compound; space group; case; method; surface energy [J/m²]
Fe7Al12; P-1; (101) surface; r²SCAN; 1.79